PdPtZnPb (Cmcm); r2SCAN; ΔEf: -0.4 eV/atom